Computed values

crystal	symmetry	system	functional	result	measured
Li1 Rh1 Sb1	P4/nmm	-	r2SCAN+rVV10	density 7.12 g/cm³; ΔE vs. competing phases 29 meV atom⁻¹; atomization energy per atom 4.01 eV per atom; Fermi-level density of states 0.50 per eV per atom	-
As2 F13 Si1 Y1	P1	-	r2SCAN	density 3.67 g/cm³; ΔE vs. competing phases 80 meV atom⁻¹; atomization energy per atom 4.58 eV per atom	-
As1 Ba1 Pd1	P6_3/mmc	-	r2SCAN	density 6.73 g/cm³; ΔE vs. competing phases -58 meV atom⁻¹; atomization energy per atom 4.06 eV per atom; Fermi-level density of states 0.62 per eV per atom	-
Ga2 Ni4 O17 Sr6	Cc	spin-paired calculation	r2SCAN+U	density 5.53 g/cm³	-
SrSnS3	Pnma	-	r2SCAN+rVV10	density 4.45 g/cm³; ΔE vs. competing phases -23 meV atom⁻¹; atomization energy per atom 4.27 eV per atom	-
Al2 Be3 Fe1	R-3m	-	r2SCAN	density 3.67 g/cm³; ΔE vs. competing phases -14 meV atom⁻¹; atomization energy per atom 4.07 eV per atom; Fermi-level density of states 0.27 per eV per atom	-
V1 W1	P4/nmm	-	PBE	density 13.21 g/cm³; ΔE vs. competing phases 1 meV atom⁻¹; atomization energy per atom 6.95 eV per atom; Fermi-level density of states 0.89 per eV per atom	-
Cu9Al4	P-43m	-	r2SCAN	density 7.04 g/cm³; ΔE vs. competing phases -14 meV atom⁻¹; atomization energy per atom 4.03 eV per atom; Fermi-level density of states 0.22 per eV per atom	density = 6.65 g/cm³ (γ)